We ran ωB97M-V//r²SCAN+rVV10 on the reaction Al* + 3 F* + 3 HCl(g) → Al vacancy + AlCl3(g) + 3 HF(g) at a top Al atom (originally bonded to 3 O and 3 F) on fluorinated (0001)-oriented alpha-phase Al2O3, fluorine areal density 15.3×10¹⁴ cm⁻² (A = 1.37 nm² per surface cell) (remark: r2SCAN+rVV10 missed its lab check on which materials etch) and found that its overall reaction energy, normalized per atom removed is 5.33 eV.

When the etch reaction CoCl2(s) + 2 pyridine(g) → CoCl2(py)2(g) (py = pyridine) of CoCl2 bulk (space group R-3m) is calculated with ωB97M-V//r²SCAN+rVV10 (remark: only r2SCAN+rVV10 has a lab check's verdict), the overall reaction energy, normalized per atom removed is -0.20 eV.

When the reaction Zn* + 2 F* + CH4(g) → ZnF(CH3)(g) + HF(g) at the added Zn atom (originally bonded to 5 F) on ZnF2(110) with one added ZnF2 unit (A = 1.65 nm² per surface cell) is calculated with ωB97M-V//r²SCAN+rVV10 (remark: r2SCAN+rVV10 missed its lab check on which materials etch), the overall reaction energy, normalized per atom removed is 2.99 eV.

We ran HSE06-D3(BJ)//r²SCAN+rVV10 on the etch reaction ZnO(s) + 2 CH3COOH(g) → Zn(CH3COO)2(g) + H2O(g) of ZnO bulk (space group P63mc) (remark: only r2SCAN+rVV10 has a lab check's verdict) and found that its overall reaction energy, normalized per atom removed is 0.89 eV.